{"formula": "anatase TiO2", "sg": "I41/amd", "case": "Br on O's site", "xc": "DD-RSH-CAM", "Br–O nearest-neighbour bond length for charge +7 [Å]": 1.68, "magnitude of the Br displacement from its lattice site for defect charge +7 [Å]": 2.27, "Br–O nearest-neighbour bond length for charge +5 [Å]": 1.73, "magnitude of the Br displacement from its lattice site for defect charge +5 [Å]": 1.87, "Br–O nearest-neighbour bond length for charge +3 [Å]": 1.97, "magnitude of the Br displacement from its lattice site for defect charge +3 [Å]": 1.61}